DFT results

LaRhAsO (#129), (100) face, 8.2 Å thick film
functional: mBEEF
density of states within about 0.2 eV of the Fermi energy: 0.199 states/eV per atom

Zr3GeN2 (P63/mmc), neutral Ge vacancy, 36-atom cell
functional: DFT-r2SCAN
average nearest-neighbor outward relaxation at the defect site: -0.019 Å
largest displacement magnitude among host-lattice atoms: 0.061 Å